First-principles data

MnFe₃ (space group Pm-3m, no. 221) / HSE06 / lowest zone-center optical phonon frequency (negative if imaginary) 192.8 cm^-1
Ga₂BSb₃ (space group Imm2, no. 44) / PET-MAD-S 1.6 (machine-learned potential) / lowest zone-center optical phonon frequency (negative if imaginary) 69.71 cm^-1 / direction-averaged lattice contribution to the thermal conductivity at 300 K 35.86 W/mK / mean phonon thermal conductivity κph at 300 K, excluding phonon-isotope scattering 36.67 W/mK
Al4PAs3 (space group P-4m2), +1% biaxial strain in the (001) plane / r2SCAN / lowest zone-center optical phonon frequency (negative if imaginary) 91.44 cm^-1 / direction-averaged lattice contribution to the thermal conductivity at 300 K 58.29 W/mK / phonon thermal conductivity perpendicular to the c-axis at 300 K 64.08 W/mK / c-axis lattice thermal conductivity at 300 K 46.71 W/mK / mean phonon thermal conductivity κph at 300 K, excluding phonon-isotope scattering 58.29 W/mK
TiRu₅Si₄ (space group P4/mmm, no. 123) / PBEsol / lowest zone-center optical phonon frequency (negative if imaginary) 63.05 cm^-1
Au8SeF6 (space group R-3), on the lattice of Au8SF6 / PBEsol / lowest zone-center optical phonon frequency (negative if imaginary) -31.28 cm^-1
MoP₂ (space group C2/m, no. 12), 9 GPa / SevenNet-l3i5 (machine-learned potential) / lowest zone-center optical phonon frequency (negative if imaginary) 116.9 cm^-1
TaTi₄Al₅ (space group P4/mmm, no. 123) / SevenNet-0 (machine-learned potential) / lowest zone-center optical phonon frequency (negative if imaginary) 47.49 cm^-1
TiAl3-type Pd₃In, 2.5 GPa / r2SCAN / lowest zone-center optical phonon frequency (negative if imaginary) 136.9 cm^-1
In₄P₂AsSb (space group P3m1, no. 156) / r2SCAN / lowest zone-center optical phonon frequency (negative if imaginary) 31.96 cm^-1
alpha-Ta₂C, +2.4% [11-20]/[1-100] shear strain / r2SCAN / lowest zone-center optical phonon frequency (negative if imaginary) 118.4 cm^-1
SrAl₂S₄ (space group I422, no. 97), +1.6% (110) biaxial strain, out-of-plane dimension fixed / PBEsol+D3(BJ) / lowest zone-center optical phonon frequency (negative if imaginary) 56.40 cm^-1
Cd4Zn2S3Se3 (space group P3m1) / PBEsol / lowest zone-center optical phonon frequency (negative if imaginary) 23.78 cm^-1